{"compound": "amorphous phase of SiO₂", "system": "reaction Si-O + H2 → Si-H + H-O of one molecule with one Si-O bond, lowest obtained in a survey of bonds of the same type", "method": "rev-vdW-DF2 on r²SCAN+rVV10 geometries", "remark": "barely checked against measurements; a learned potential made the glass; probably about 0.2 eV too low, to judge by coupled cluster on molecules", "transition state energy ETS (referenced to the free gas and pristine glass) [eV]": 1.98}